Simulation summary

r2SCAN+U+rVV10 run on HgFe2O4 in Fd-3m, no. 227, (311)-oriented surface (remark: perhaps lowered by a distortion) finished: E_surf = 1.25 J/m²
r2SCAN+rVV10 run on KAu2Bi4 in P42/mnm, no. 136, (201)-oriented surface finished: E_surf = 0.48 J/m²
r2SCAN+rVV10 run on Ag4Sn3Se8 in R-3m, no. 166, (10-14)-oriented surface finished: E_surf = 0.44 J/m²
r²SCAN run on YAsO3 in P21/m, no. 11, (11-2)-oriented surface finished: E_surf = 0.50 J/m²
r²SCAN run on CdSiF6 in R-3, no. 148, (02-21)-oriented surface finished: E_surf = 0.57 J/m²
r²SCAN run on Mg3IrO6 in R3, no. 146, (10-17)-oriented surface (remark: may be polar) finished: E_surf = 1.32 J/m²
r²SCAN run on CeCuIn in P-62m, no. 189, (10-11)-oriented surface finished: E_surf = 1.13 J/m²
r²SCAN run on DyPdCd2 in Cmcm, no. 63, (113)-oriented surface finished: E_surf = 1.16 J/m²
r2SCAN+rVV10 run on MgAl2Te4 in R-3m, no. 166, (0001)-oriented surface finished: E_surf = 0.11 J/m²
r²SCAN run on Na8TbPaMo8O32 in I-4, (001) surface finished: E_surf = 0.47 J/m²
r²SCAN run on Hf3Ru3GeAs2 in P-62m, no. 189, (20-21)-oriented surface finished: E_surf = 1.70 J/m²
r²SCAN run on Pd4GaGe in Pnma, no. 62, (001)-oriented surface finished: E_surf = 1.36 J/m²
r²SCAN run on ThOs2Ge2 in I4/mmm, no. 139, (001)-oriented surface finished: E_surf = 1.35 J/m²
r2SCAN+D4 run on Pa2CCl2 in R-3m, (0001) surface finished: E_surf = 0.12 J/m²
r²SCAN run on MnFe2Ga3 in Cmmm, no. 65, (010)-oriented surface finished: E_surf = 1.45 J/m²
r2SCAN+rVV10 run on EuPd3B in Pm-3m, no. 221, (211)-oriented surface finished: E_surf = 1.43 J/m²
PBEsol run on Ti5N2 in C2/c, no. 15, (11-1)-oriented surface finished: E_surf = 2.46 J/m²
r²SCAN run on UPd2Si2 in I4/mmm, no. 139, (112)-oriented surface finished: E_surf = 1.43 J/m²
r²SCAN run on Zr6MnBi2 in P-62m, no. 189, (11-20)-oriented surface finished: E_surf = 1.32 J/m²
PBEsol run on Sc2TiPt3 in P4/mmm, no. 123, (213)-oriented surface finished: E_surf = 1.58 J/m²
r²SCAN run on MgZn in Pmma, no. 51, (011)-oriented surface (remark: perhaps lowered by a distortion) finished: E_surf = 0.81 J/m²
LDA run on Ti5Sn3 in P63/mcm, (11-22) surface finished: E_surf = 1.78 J/m²
r²SCAN run on Hf2TlN in P63/mmc, (10-11) surface finished: E_surf = 1.43 J/m²
r2SCAN+rVV10 run on defect chalcopyrite HgIn2Se4, (101)-oriented surface finished: E_surf = 0.51 J/m²